Computed values

r²SCAN+rVV10 predicts that C16H11ClO (P1) (+1.5% uniaxial strain parallel to [010]) (remark: doubtful) has an electron band mass of 5.51 m0.

GGA-PBEsol predicts that BaHITe (P63mc) has an electron band mass of 0.66 m0.

r²SCAN predicts that LaN3W (C2/m) has an electron band mass of 0.46 m0.

r²SCAN gives AgF6Rb2Tl (C2/m) (ε = +2% along [100], all other strain components zero) an electron band mass of 0.54 m0.

r²SCAN gives Rb2BaSiSe4 (I-42m) an electron band mass of 0.33 m0.

r²SCAN+SOC gives Li2Ga2SiS6 (Cc) an electron band mass of 0.47 m0.

WC predicts that AlBiO3 (C2/m) (with the lattice vectors of ScBiO3) has an electron band mass of 1.11 m0.

GGA-PBEsol gives Ag2S3Si (P21/c) (+1% uniaxial strain parallel to [010]) an electron band mass of 0.23 m0.

optB88-vdW predicts that C2N4O4S3 (C2/c) (at 4.5 GPa) has an electron band mass of 2.56 m0.

HSE06+D3 gives AgCNO (P21/m) an electron band mass of 1.66 m0.

r²SCAN+rVV10 gives C5FeO5 (C2/c) an electron band mass of 3.72 m0.

GGA-PBEsol gives Sc2Se2Te (Immm) (+1% biaxial strain in (001), no Poisson relaxation) an electron band mass of 0.45 m0.

r²SCAN gives Mg3S2Se (P-4m2) an electron band mass of 0.25 m0.

When O3W (P21/c) is measured, the electron mass is 0.9 m_e (298 K, approximate value). GGA-PBEsol predicts that hexagonal O3W (P6/mmm) has an electron band mass of 0.24 m0.

r²SCAN predicts that AsPSnZn (I212121) has an electron band mass of 0.06 m0.

WC gives OSn (Pca21) (+3% uniaxial strain parallel to [100]) (remark: doubtful) an electron band mass of 0.55 m0.

r²SCAN predicts that BeMgMn2Te4 (Cm) has an electron band mass of 2.13 m0.

r²SCAN+D3(BJ)-ATM predicts that BaSr2Sc2O6 (I4/mmm) has an electron band mass of 1.06 m0.

HSE predicts that pyrochlore Ca2O7Ta2 (+2% biaxial strain in (001), no Poisson relaxation) has an electron band mass of 0.72 m0.

SCAN+rVV10 predicts that B2BaF2O3 (P31m) has an electron band mass of 1.37 m0.

HSE06+D3(BJ) predicts that C7H7ClO4 (P-1) (at 2 GPa) (remark: doubtful: the cell isn't fully relaxed) has an electron band mass of 4.90 m0.

GGA-PBEsol predicts that wurtzite BrLi (at 4.5 GPa) has an electron band mass of 0.38 m0.

GGA-PBEsol gives RbInI4O12 (C2) (+0.5% biaxial strain in the (001) plane) an electron band mass of 1.70 m0.

HSE predicts that ordered Hg0.25Zn0.75Se (P-4m2) has an electron band mass of 0.10 m0.